{"compound": "ligand-exchange pathway from BH(CH3)2 + AlH3 to BH2CH3 + AlH2(CH3) in the gas phase", "method": "ωB97X-D3(BJ)", "reacting B-C bond length in reactant 1 [Å]": 1.57, "first-reactant Mayer bond order for the B–C bond that undergoes reaction": 1.17, "net charge on the B atom in reactant 1 by Hirshfeld partitioning [e]": 0.19, "R_Al–H (reacting bond in reactant 2) [Å]": 1.59, "Mayer bond order in reactant 2 of the Al–H bond involved in the reaction": 0.95, "Hirshfeld charge on Al in the second reactant [e]": 0.49}